Ba2CaB6O12 in R-3, no. 148 | DFT (r2SCAN) | highest phonon frequency: 1542 cm-1 | mean phonon frequency: 574 cm-1 | Debye temperature of the mean phonon frequency: 1101 K | widest phonon gap: 185 cm-1 | zero point energy: 106.7 meV/atom | isochoric specific heat at 298 K: 0.550 J/(g K)
stannite copper cadmium germanium selenide | DFT (r2SCAN) (remark: may be too low, without LO-TO splitting) | highest phonon frequency: 275 cm-1
TbScGe in I4/mmm | DFT (r2SCAN) | highest phonon frequency: 272 cm-1 | mean phonon frequency: 139 cm-1 | Debye temperature of the mean phonon frequency: 266 K | widest phonon gap: 0 cm-1 | zero point energy: 25.8 meV/atom | isochoric specific heat at 298 K: 0.260 J/(g K)
Sr3P2 in Ia-3 | r2SCAN+rVV10 | highest phonon frequency: 284 cm-1 | highest longitudinal phonon frequency at gamma: 284 cm-1 | mean phonon frequency: 149 cm-1 | Debye temperature of the mean phonon frequency: 287 K | widest phonon gap: 22 cm-1 | zero point energy: 27.8 meV/atom
Sr3CaMn2O5S2 in I-4m2, no. 119 | DFT (r2SCAN) | highest phonon frequency: 720 cm-1 | highest longitudinal phonon frequency at gamma: 652 cm-1 | mean phonon frequency: 267 cm-1 | Debye temperature of the mean phonon frequency: 512 K | widest phonon gap: 0 cm-1 | zero point energy: 49.6 meV/atom
Ca2HoTaO6 in P21/c, no. 14 | DFT (r2SCAN) | highest phonon frequency: 794 cm-1 | mean phonon frequency: 320 cm-1 | Debye temperature of the mean phonon frequency: 614 K | widest phonon gap: 106 cm-1 | zero point energy: 59.5 meV/atom | isochoric specific heat at 298 K: 0.383 J/(g K)
SrSe2F10 in C2/c, no. 15 | r2SCAN+rVV10 | highest phonon frequency: 670 cm-1 | highest longitudinal phonon frequency at gamma: 670 cm-1 | mean phonon frequency: 282 cm-1 | Debye temperature of the mean phonon frequency: 541 K | widest phonon gap: 13 cm-1 | zero point energy: 52.4 meV/atom
Fe2P-type barium chloride | r2SCAN+rVV10 | highest phonon frequency: 236 cm-1 | highest longitudinal phonon frequency at gamma: 231 cm-1 | mean phonon frequency: 126 cm-1 | Debye temperature of the mean phonon frequency: 241 K | widest phonon gap: 0 cm-1 | zero point energy: 23.4 meV/atom